Computed values

product complex of the gas-phase ligand exchange Mo(CH2CHCH2)Cp(CO)2 + SiCl4 → MoCpCl(CO)2 + SiCl3CH2CHCH2, singlet spin state
functional: PW6B95-D3(BJ)//ωB97X-D3(BJ)
remark: not checked against measurements
relative enthalpy at 298 K (vs. separated reactants): 1.0 kJ mol⁻¹

the reactant complex of the gas-phase protolysis RuF5 + (CH3)2NNH2 → Ru(CH3N(CH3)NH)F4 + HF, quartet
functional: PBE0-D3(BJ)//ωB97X-D3(BJ)
remark: not checked against measurements; spin-contaminated
relative enthalpy at 298 K (vs. separated reactants): -176.3 kJ mol⁻¹

the reactant complex of the gas-phase ligand exchange Hf(N(CH3)2)3Cp + AlH3 → HfH(N(CH3)2)3 + AlH2Cp, singlet
functional: r2SCAN-D4//ωB97X-D3(BJ)
remark: not checked against measurements
relative enthalpy at 298 K (vs. separated reactants): -163.0 kJ mol⁻¹

NbH₃F₂···H₂ precursor complex on the gas-phase protolysis pathway to NbH₄F + HF, singlet spin state
functional: PBE0-D3(BJ)//ωB97X-D3(BJ)
remark: not checked against measurements
relative enthalpy at 298 K (vs. separated reactants): -4.7 kJ mol⁻¹

the reactant complex of the gas-phase ligand exchange MoH3Cl + AlH3 → MoH4 + AlH2Cl, triplet
functional: ωB97M-V//ωB97X-D3(BJ)
remark: not checked against measurements
relative enthalpy at 298 K (vs. separated reactants): -161.2 kJ mol⁻¹

the product complex of the gas-phase ligand exchange SiH3N(CH3)2 + BBr3 → SiH2BrN(CH3)2 + BHBr2, singlet
functional: r2SCAN-D4//ωB97X-D3(BJ)
remark: not checked against measurements
relative enthalpy at 298 K (vs. separated reactants): -139.6 kJ mol⁻¹

the product complex of the gas-phase ligand exchange SiHCl3 + In(CH3)3 → SiHCl2CH3 + In(CH3)2Cl, singlet
functional: PBE0-D3(BJ)//ωB97X-D3(BJ)
remark: not checked against measurements
relative enthalpy at 298 K (vs. separated reactants): -119.2 kJ mol⁻¹

encounter complex for gas-phase conversion of RuF₅ and Al(CH₃)₂Cl into RuClF₄ and Al(CH₃)₂F by ligand exchange, total spin 3/2
functional: PW6B95-D3(BJ)//ωB97X-D3(BJ)
remark: not checked against measurements
relative enthalpy at 298 K (vs. separated reactants): -162.8 kJ mol⁻¹

reactant complex of the gas-phase protolysis CuI + HN(CH3)2 → Cu(N(CH3)2) + HI, singlet spin state
functional: r2SCAN-D4//ωB97X-D3(BJ)
remark: not checked against measurements
relative enthalpy at 298 K (vs. separated reactants): -177.2 kJ mol⁻¹

the product complex of the gas-phase abstraction V(N(CH3)2)4 + OH → V(CH3NCH2)(N(CH3)2)3 + H2O, triplet
functional: r2SCAN-D4//ωB97X-D3(BJ)
remark: not checked against measurements
relative enthalpy at 298 K (vs. separated reactants): -146.8 kJ mol⁻¹

the reactant complex of the gas-phase abstraction Rh(MeCp)(chd) + H → Rh(cyclo[CH2CHCHCHCHCH])(MeCp) + H2, doublet; chd: 1,3-cyclohexadiene
functional: ωB97M-V//ωB97X-D3(BJ)
remark: not checked against measurements
relative enthalpy at 298 K (vs. separated reactants): -115.4 kJ mol⁻¹

the reactant complex of the gas-phase protolysis VCl4 + (CH3)2NNH2 → V(CH3N(CH3)NH)Cl3 + HCl, doublet
functional: PBE0-D3(BJ)//ωB97X-D3(BJ)
remark: not checked against measurements
relative enthalpy at 298 K (vs. separated reactants): -74.7 kJ mol⁻¹